{"compound": "Ti5Se4", "space_group": "I4/m, No. 87", "system": "Pb_Ti (7-fold site), 1 in 15", "method": "DFT-HSE06", "electronic density of states near the Fermi level (within about 0.4 eV) [states/eV per atom]": 0.441}
{"compound": "BaCa", "space_group": "R-3m", "system": "Sr substituting for Ca, 1 in 16", "method": "DFT-PBEsol", "electronic density of states near the Fermi level (within about 0.4 eV) [states/eV per atom]": 1.468}
{"compound": "Y8GaSe4S3", "space_group": "R-3m, No. 166", "method": "r2SCAN+SOC", "electronic density of states near the Fermi level (within about 0.4 eV) [states/eV per atom]": 0.342}
{"compound": "Pt7PdGe2Si6", "space_group": "Pm", "system": "neutral Pt vacancy (site 3 of 7), 32-atom cell", "method": "DFT-r2SCAN", "electronic density of states near the Fermi level (within about 0.4 eV) [states/eV per atom]": 0.234}
{"compound": "LaVNiP2", "space_group": "I-4m2, No. 119", "method": "DFT-HSE06", "electronic density of states near the Fermi level (within about 0.4 eV) [states/eV per atom]": 0.210, "spin polarization near the Fermi level [%]": 63.34, "highest spin moment of any atom [μB]": 1.748}
{"compound": "MnAl (manganese aluminum)", "space_group": "P4/mmm, No. 123", "system": "Pt_Al, 1 in 16", "method": "DFT-r2SCAN", "electronic density of states near the Fermi level (within about 0.4 eV) [states/eV per atom]": 0.510, "spin polarization near the Fermi level [%]": -40.98, "M_tot per cell [μB]": 42.45, "highest spin moment of any atom [μB]": 2.820}
{"compound": "Ca2ScPt7P3", "space_group": "I-4m2", "system": "neutral Pt-on-P antisite (4-fold site), 26-atom cell", "method": "OFR2", "electronic density of states near the Fermi level (within about 0.4 eV) [states/eV per atom]": 0.397}
{"compound": "Ag4Sn2Se5", "space_group": "C2/m", "system": "Bi substituting for Sn, 1 in 6", "method": "DFT-HSE06", "electronic density of states near the Fermi level (within about 0.4 eV) [states/eV per atom]": 0.363}
{"compound": "rock-salt hafnium nitride", "space_group": "Fm-3m, No. 225", "system": "Cd_Hf, 12.5% Cd", "method": "HISS", "electronic density of states near the Fermi level (within about 0.4 eV) [states/eV per atom]": 0.226}
{"compound": "Co4Ga3Sn", "space_group": "R-3m, No. 166", "system": "Al_Sn, 1 in 4", "method": "r2SCAN+rVV10", "remark": "doubtful", "electronic density of states near the Fermi level (within about 0.4 eV) [states/eV per atom]": 0.372, "spin polarization near the Fermi level [%]": 13.76, "M_tot per cell [μB]": 8.38, "highest spin moment of any atom [μB]": 0.954}
{"compound": "Ca2La4As3N2", "space_group": "I4/mmm, No. 139", "system": "neutral V_As (8-fold site), 33-atom cell", "method": "HSE12", "electronic density of states near the Fermi level (within about 0.4 eV) [states/eV per atom]": 0.205}
{"compound": "AuF2 (gold difluoride)", "space_group": "Cmce, No. 64", "method": "r2SCAN+D3(BJ)", "electronic density of states near the Fermi level (within about 0.4 eV) [states/eV per atom]": 0.396}